Simulation summary

According to WC, Pt2GaSi(0 0 1) (P21/m) (d_slab = 6.2 Å) has a computed bandgap of 0.0 eV.
At the HSE12s level, a neutral vacancy on the C sublattice (next to 6 Ta) in TaWC (P-3m1) (supercell size: 48 atoms) shows a density of electronic states g(E) within roughly 0.4 eV on either side of the Fermi level of 0.347 states/eV per atom.
According to DFT (r2SCAN), YIrGa(0 0 1) (Pnma) (d_slab = 7.7 Å) has a computed bandgap of 0.0 eV.
At the DFT (r2SCAN) level, K4CdBr6 (R-3c) shows a lattice constant a of 12.76 angstrom and a lattice parameter c of 15.67 angstrom.
According to DFT-PBEsol, ordered Sn0.25Ge0.25Si3.5C (Pm) has a density of electronic states g(E) within roughly 0.4 eV on either side of the Fermi level of 0.101 states/eV per atom and an energy of mixing ΔE_mix (reference states: GeSi7C2 and SnSi7C2, both in space group R3m) of -2.034 meV atom⁻¹.
At the DFT-PBEsol level, tetragonal GeP(1 1 0) (I4mm) (d_slab = 7.5 Å) shows a workfunction of 4.6 eV.
According to r2SCAN+SOC, a sheet of SnTiNb2S8 (C2) (1 layer) has a computed bandgap of 0.0 eV.
According to DFT (r2SCAN), the (001) surface of UB2C (Pmma) (8.1 Å film) has a computed bandgap of 0.0 eV. In the lab, bulk UB2C (β, rhombohedral, R-3m) shows a band gap of 0 eV (a metal, no gap).
According to hybrid DFT (HSE06), a neutral vacancy on the Pd sublattice (next to 8 Pd and 4 Ta) in TaPd6Bi (P4/mmm) (supercell size: 32 atoms) has a density of electronic states g(E) within roughly 0.4 eV on either side of the Fermi level of 0.445 states/eV per atom.
According to DFT (r2SCAN), LaScO3 (P-6m2) has a lattice constant a of 5.979 angstrom and a lattice parameter c of 3.011 angstrom.
According to hybrid DFT (HSE06), Cd2HgS2Te(0 1 0) (Imm2) (d_slab = 12.9 Å) has an electron affinity of 4.2 eV.
At the hybrid DFT (HSE06) level, InGa4NAs4(0 1 0) (Cm) (d_slab = 7.8 Å) (remark: doubtful: it includes the strain energy of another functional's geometry) shows an E_surf of 0.5 J m-2.
At the hybrid DFT (HSE06) level, Ag4Cu5(0 0 1) (P-1) (d_slab = 5.8 Å) (remark: doubtful) shows a workfunction of 4.0 eV.
According to DFT (r2SCAN), the (110) surface of Pt5Cu (C2/m) (8.0 Å film) has a density of electronic states g(E) within roughly 0.2 eV on either side of the Fermi level of 1.314 states/eV per atom.
According to MACE-MPA-0 (machine-learned potential), Er incorporated on the Sn sublattice (site 1 of 3) in ordered Sn0.375Si0.625 (Pm) (1 of 12 replaced) has an energy of substitution of 1.0 eV.
According to hybrid DFT (HSE06), the (100) surface of Cd3Zn2S2Te3 (Imm2) (6.4 Å film) has an IP of 5.5 eV.